## Cu3Au-type Pt3Sn, chromium replacing tin (Cr(Sn)), 1 in 8
HISS results
density of states within about 0.4 eV of the Fermi level: 0.354 states/eV per atom
spin polarisation near the Fermi level: -0.92 %
net spin moment of the cell: 6.436 μB
largest spin moment on one atom: 3.859 μB

## As2Se3 (space group C2/m), two-dimensional structure, 1 layer
rev-vdW-DF2 results
formation energy: -0.04 eV/atom

## Mg2WRh3 (space group P4/mmm), neutral O interstitial, 24-atom cell, from the pure elements
r2SCAN results
formation energy: -2.15 eV

## VMoPt14 (space group P4/mmm), neutral vanadium-on-platinum antisite (site 5 of 5), 32-atom cell
r2SCAN results
mean outward shift of the defect site's first shell of neighbours: -0.043 Å
largest shift of a host atom: 0.112 Å

## NaCaVO4 (space group Cmcm), Mo substituting for V, 1 in 4
r2SCAN results
remark: doubtful
largest spin moment on one atom: 0.491 μB

## AuAgIn (110) surface (space group I4mm), 11.2 Å film
LDA results
work function: 4.49 eV

## Cs2MnF2Cl4 (100) surface (space group I4/mmm), 13.8 Å film
HISS results
ionization energy: 8.15 eV

## BSe, two-dimensional structure
vdW-DF3-opt2 results
electron affinity: 3.22 eV

## wolframite InNbO4, molybdenum replacing niobium (Mo(Nb)), 1 in 4
PBEsol+DMFT results
largest lasting moment of a d shell in the paramagnet: 0.855 μB
largest instantaneous moment of a d shell: 1.622 μB

## Nb2CrIr9 (space group P4/mmm)
r2SCAN results
density of states within about 0.4 eV of the Fermi level: 0.596 states/eV per atom
spin polarisation near the Fermi level: 31.11 %
largest spin moment on one atom: 2.498 μB

## Pt2AgZn2, film, in (100) orientation,, about 7 Å thick (on the ordered crystal's own axes), with Pd for the outermost Pt
LDA results
work function: 4.76 eV

## Mn2AgAl3 (110) surface (space group P4/mmm), 7.8 Å film
r2SCAN results
mean distance to the nearest neighbour: 2.673 Å
distance between the film's outermost nuclei: 6.282 Å
shortest distance between two atoms: 2.622 Å

## ordered Sr0.5Ca0.5Ga2O4 (space group Imm2), neutral fluorine interstitial defect (F(i)), 28-atom cell, from the pure elements
HSE06 results
formation energy: -0.90 eV

## Hf2Fe3Sn (10-10) surface (space group P63/mmc), 8.8 Å film
HSE06 results
density of states within about 0.2 eV of the Fermi level: 0.440 states/eV per atom
spin polarisation near the Fermi level: -4.66 %
largest spin moment on one atom: 3.195 μB

## Cd5ZnS5Se (space group Cm), neutral Se-on-S antisite (site 4 of 5), 36-atom cell
HSE06 results
calculated widest gap near the Fermi level: 2.069 eV
calculated gap between filled and empty levels: 2.069 eV

## Mo3VS6Se2 (space group Cm), neutral native vanadium interstitial, 24-atom cell, from the pure elements
r2SCAN+D3(BJ) results
remark: doubtful: the cells may differ in a second way, such as a distortion that only some of them made, so their differences needn't come from the stated change
formation energy: -1.34 eV

## LaAu9Zn3 (space group P-1), neutral vacant zinc site (Va(Zn)) (6-fold site), 26-atom cell, from the pure elements
PET-OMat-S (machine-learned potential) results
formation energy: 0.75 eV

## rock-salt SrO (space group Fm-3m), silver replacing strontium (Ag(Sr)), 1 in 16
SevenNet-l3i5 (machine-learned potential) results
substitution energy: 5.26 eV

## La3CePt16In4 (space group P-43m)
r2SCAN+rVV10 results
formation energy: -0.88 eV/atom

## FePd5Cu6 (space group Immm), (001) surface, 5.7 Å film
WC results
remark: doubtful: it includes the strain energy of another functional's geometry
surface energy: 1.92 J/m2

## ZrVSe4 (space group P2/m)
r2SCAN+D3(BJ) results
bulk modulus: 36 GPa

## SrZn2Al5 (space group Immm)
HSE06 results
remark: doubtful: it includes the strain energy of another functional's geometry
formation energy: -0.14 eV/atom

## ZrMoZn4 (space group F-43m), manganese replacing molybdenum (Mn(Mo)), 1 in 4
AM05 results
density of states within about 0.4 eV of the Fermi level: 0.595 states/eV per atom
spin polarisation near the Fermi level: -14.26 %
largest spin moment on one atom: 3.229 μB

## In3Se4 (space group R-3m), Hf substituting for In (6-fold site), 1 in 12
r2SCAN+D3(BJ) results
substitution energy: -0.79 eV

## CsKSe5 (space group Cm), neutral vacant cesium site (Va(Cs)), 28-atom cell, from the pure elements
HSE06 results
remark: doubtful: it includes the strain energy of another functional's geometry
formation energy: 2.94 eV

## tetragonal MnN, zinc replacing manganese (Zn(Mn)), 1 in 16
BEEF-vdW results
density of states within about 0.4 eV of the Fermi level: 0.398 states/eV per atom
spin polarisation near the Fermi level: 1.48 %
net spin moment of the cell: 4.207 μB
largest spin moment on one atom: 3.297 μB

## VNi3, (10-10) film, about 8 Å thick
PBEsol results
work function: 4.85 eV

## TiNbCo6 (space group Fm-3m), neutral vacant niobium site (Va(Nb)), 32-atom cell, from the pure elements
r2SCAN results
remark: doubtful: the cells may be in different spin or electronic states, so their differences needn't come from the stated change
formation energy: 0.51 eV

## CrFeIr6 (space group Pmma)
BEEF-vdW results
remark: not the ground state; doubtful: it includes the strain energy of another functional's geometry
formation energy: -0.12 eV/atom

## Mg2Pd4In3 (space group P-3m1)
r2SCAN results
formation energy: -0.59 eV/atom

## Zr2In3 (space group P4/m)
PBEsol results
density of states within about 0.4 eV of the Fermi level: 0.497 states/eV per atom

## ordered Hf0.2Ti0.8Te2 (space group P-3m1), arsenic replacing tellurium (As(Te)) (site 5 of 5), 1 in 30
r2SCAN+D3(BJ) results
substitution energy: 0.75 eV